formula  space group  theory  permittivity at 633 nm (ε1)  permittivity at 633 nm (ε2)
Ba₂Ir₃ZnSn₄  No. 115  r²SCAN  -7.6  18
CaZn₂Ga₄  No. 12  r²SCAN  -6.9  36
MgNi6As4  P-6m2  r²SCAN  -0.25  14
FeNiRh  No. 44  r²SCAN  -5.7  27